Calculated properties

SevenNet-l3i5+D3(BJ) (machine-learned potential) gives ordered W0.5Mo0.5SSe in Pm, #6 a mean atomic volume of 18.6 Å³/atom.